Computed values

With DFT-LDA, we obtain for Pb3GeSn2 [I-4m2] (P = 3 GPa) a density of states within about 0.2 eV of the Fermi level of 0.144 states/eV per atom.
Calculations on FePtNi2 [Pmmm] (+2.4% isotropic strain within the (001) plane) with AM05 yield a density of states within about 0.2 eV of the Fermi level of 1.155 states/eV per atom, a mean Fermi velocity of 2.509 10⁵ m/s, a spin polarisation near the Fermi level of -60.97 % and a largest spin moment on one atom of 2.859 μB.